Simulation summary

Calculations on Ca2Zr3O8 (space group C2/m, no. 12) with HSE06 hybrid DFT yield a calculated bandgap energy of 5.39 eV.
With r2SCAN meta-GGA, we obtain for Na2Ba6Si4O15 (space group P2_1/c, no. 14) a calculated bandgap energy of 4.94 eV.
With r2SCAN+rVV10, we obtain for Sr3Pt2 (space group R-3, no. 148) a calculated bandgap energy of 0.00 eV.
With HSE06 hybrid DFT, we obtain for La2O2Se (space group P-3m1, no. 164) a calculated bandgap energy of 3.40 eV.
Calculations on Sc2Ge3O9 (space group P6_3/mcm, no. 193) with DD-r2SCANH with spin-orbit coupling yield a calculated bandgap energy of 6.42 eV.
With HSE06 hybrid DFT, we obtain for Ca18ScGa17Se18S27 (space group P3m1, no. 156) a calculated bandgap energy of 1.96 eV.
With HSE06 hybrid DFT, we obtain for ordered CdSe0.5S0.5 (space group Pna2_1, no. 33) a calculated bandgap energy of 1.89 eV.
Calculations on ordered CdSnAs0.5P1.5 (space group C2, no. 5) with HSE06 hybrid DFT yield a calculated bandgap energy of 0.97 eV.
With HSE06 hybrid DFT, we obtain for Bi2SbS4Br (space group C2/m, no. 12) a calculated bandgap energy of 0.61 eV.
Calculations on ZrS2 (space group Fd-3m, no. 227) with r2SCAN meta-GGA yield a calculated bandgap energy of 0.79 eV. Measurements on ZrS2 (P-3m1) find a band gap of 1.7 eV.
Calculations on MoTeSe (space group P-3m1, no. 164) with HSE06+D3 yield a calculated bandgap energy of 0.66 eV.
With r2SCAN meta-GGA, we obtain for K2ZnO2 (space group Ibam) a calculated bandgap energy of 2.67 eV.
Calculations on Cs2PrF5 (space group Pnma, no. 62) with HSE06 hybrid DFT (remark: 4f levels left out) yield a calculated bandgap energy of 8.66 eV.
Calculations on SbAsSe3 (space group Pnma, no. 62) with G0W0 with spin-orbit coupling yield a calculated bandgap energy of 0.93 eV.
Calculations on AgW2SbO8 (space group C2/m, no. 12) with r2SCAN+rVV10 yield a calculated bandgap energy of 2.29 eV.
With HSE06 hybrid DFT, we obtain for Ag8Hg4CoGe3O16 (space group C2) a calculated bandgap energy of 1.23 eV.